First-principles data

orthorhombic WCoNi6 [Fmmm, no. 69]
functional: r2SCAN
ΔE_f: 0.03 eV/atom

monoclinic TlCeP2Se6 [P21/c, no. 14]
functional: r2SCAN+rVV10
ΔE_f: -0.79 eV/atom